First-principles data

- TiSnSe [P3m1, no. 156], phosphorus-on-selenium substitution, 1/9 substitution: PBEsol density of states N(E) averaged over approximately EF ± 0.4 eV 0.619 states/eV per atom
- β-brass (CuZn), iron-on-copper substitution, 25% Fe substitution: MS2 density of states N(E) averaged over approximately EF ± 0.4 eV 0.336 states/eV per atom, near-EF spin polarization -0.40 %, total spin moment ms of the cell 1.291 μ_B, maximum site-projected spin moment 1.605 μ_B